DFT results

According to r²SCAN+rVV10 shifted to the HSE06 gap, UHg3Se2Cl6 (C2/m) has a refractive index at 589 nm for light polarized nearly perpendicular to the ab plane of 2.01, an index of refraction along b at a wavelength of 589 nm of 2.19 and a real part of the refractive index at 589 nm with the electric field 4° off the a axis of 2.35.

At the r²SCAN shifted to the HSE06 gap level, NaGdS2O8 (P2_1/m) shows an index of refraction along b at a wavelength of 589 nm of 1.58, a real part of the refractive index at 589 nm with the electric field 34° off the a axis of 1.58 and an index of refraction at 589 nm for light polarized 41° from the c-axis of 1.63.

According to r²SCAN shifted to the HSE06 gap, PbSr2F8 (Cm) has an index of refraction at 589 nm for light polarized 14° from the c-axis of 1.60, a real part of the refractive index at 589 nm with the electric field 22° off the a axis of 1.63 and an index of refraction along b at a wavelength of 589 nm of 1.65.

According to r²SCAN+rVV10 shifted to the HSE06 gap, CdGaSbTe (R3m) has a n_o(589 nm) of 3.84 and a refractive index n_c at 589 nm of 3.91.

According to r²SCAN+rVV10 shifted to the HSE06 gap, C32H28Co3N6O10 (P-1) has an index of refraction at 589 nm for light polarized 20° from the c-axis of 1.66, a real part of the refractive index at 589 nm with the electric field 26° off the a axis of 1.73 and a n (λ = 589 nm, E at 41° to b) of 1.91.

At the r²SCAN+rVV10 shifted to the HSE06 gap level, wurtzite AlSb shows a n_o(589 nm) of 3.60 and a refractive index n_c at 589 nm of 3.70. In experiments on AlSb (cubic, F-43m), the refractive index is 3.2 (at 5000 nm). In experiments on AlSb (zincblende, F-43m), the refractive index is 3.4 (300 K).

At the r²SCAN+rVV10 shifted to the HSE06 gap level, Sn2Se3 (Cc) shows an index of refraction along b at a wavelength of 589 nm of 2.83, a real part of the refractive index at 589 nm with the electric field 17° off the a axis of 3.42 and an index of refraction at 589 nm for light polarized 36° from the c-axis of 3.90.

According to r²SCAN shifted to the HSE06 gap, RuSr2SbO6 (P2_1/c) has a refractive index n_c at 589 nm of 2.28, a refractive index along a* (λ = 589 nm) of 2.68 and an index of refraction along b at a wavelength of 589 nm of 3.03.